DFT results

PET-OMat-S (machine-learned potential) run on Hf3ZrPd4Ge4 (Pm), -1% biaxial strain in the (001) plane finished: V/N = 16.9 Å³ per atom
MS-PBEl run on Al3InN3P (Cm) finished: V/N = 15.5 Å³ per atom
r²SCAN run on Bi2Ge2Te5 (P1), P1 atomic arrangement with 44% mixed pairs finished: V/N = 33.2 Å³ per atom
SCAN+rVV10 run on Ga2TeSe4 (I4/m), +1% uniaxial strain along [001] finished: V/N = 25.9 Å³ per atom